{"formula": "AgZnScSe3", "sg": "Cm, monoclinic", "case": "with the lattice vectors of AgZnGaSe3", "xc": "DFT (LDA)", "calculated E_gap [eV]": 1.24}
{"formula": "scandium aluminate", "sg": "Pmn2_1, orthorhombic", "xc": "DD-PBE0", "calculated E_gap [eV]": 6.94}